First-principles data

We ran r2SCAN on the Ti_Zr–N_O pair in monoclinic ZrO2 (space group P21/c) (charge state +3, at the O site coordinated by 3 Zr at 2.05–2.16 Å) and found that its atoms-in-molecules (AIM) charge of one zirconium atom 3.0 Å from the defect's center is 2.64 e, its q_Bader(O) averaged over 2 atoms 3.2 Å from the defect center is -1.31 e, its atoms-in-molecules (AIM) charge of one oxygen atom 3.3 Å from the defect's center is -1.33 e, its atoms-in-molecules (AIM) charge of one zirconium atom 3.3 Å from the defect's center is 2.65 e, its q_Bader(O) at 3.4 Å from the defect centre (mean of 2 atoms, lower-valued of 2 distinct sets there) is -1.33 e and its O QTAIM charge (single atom, 3.4 Å from the defect centre, higher-valued of 2 site types there) is -1.29 e.